Calculated properties

Ba<sub>3</sub>Zn<sub>2</sub>Sb<sub>4</sub> in C2/m was studied in vdW-DF3-opt2, where its formation energy equals -0.79 eV per atom.

Within PBEsol+D3(BJ), In5GaP5As in P3m1 (remark: doubtful: it includes the strain energy of another functional's geometry) is found to have a formation energy of -0.16 eV per atom.

GaTaO<sub>4</sub> in Pnc2 was studied in SCAN (remark: doubtful: it includes the strain energy of another functional's geometry), where its formation energy equals -2.67 eV per atom.

CdSbP in I2<sub>1</sub>2<sub>1</sub>2<sub>1</sub> was studied in LDA, where its formation energy equals 0.01 eV per atom.

Within r2SCAN, CaZn<sub>3</sub>Te<sub>4</sub> in Pm is found to have a formation energy of -0.76 eV per atom.

AsPO<sub>4</sub> in Cmcm was studied in HSE06 (remark: doubtful: it includes the strain energy of another functional's geometry), where its formation energy equals -1.77 eV per atom.

Within PBEsol+SOC, Fr<sub>2</sub>TlScCl<sub>6</sub> in Fm-3m is found to have a formation energy of -1.91 eV per atom.

Within r2SCAN, Rb<sub>2</sub>CuBi in Cmcm is found to have a formation energy of -0.29 eV per atom.

Nb<sub>2</sub>WVC<sub>4</sub> in P3m1 was studied in r²SCAN+SOC, where its formation energy equals -0.20 eV per atom.

HfVSi in P4/nmm was studied in HSE06 (remark: doubtful: it includes the strain energy of another functional's geometry), where its formation energy equals -0.84 eV per atom.

CaCdCu<sub>4</sub>O<sub>6</sub> in Pmm2 was studied in r2SCAN, where its formation energy equals -1.19 eV per atom.

Within SevenNet-0 (machine-learned potential), spinel ZnIn2O4 in Fd-3m is found to have a formation energy of -1.55 eV per atom.

Ti₃AuN in P6₃/mmc was studied in HSE06 (remark: doubtful: it includes the strain energy of another functional's geometry), where its formation energy equals -0.99 eV per atom.

Mn<sub>6</sub>N in P-31m was studied in r²SCAN-L, where its formation energy equals -0.02 eV per atom.

AlLaPtAu in R3m was studied in PBEsol, where its formation energy equals -0.89 eV per atom.

Within HSE06, Ta2NbMo5 in C2/m is found to have a formation energy of -0.11 eV per atom.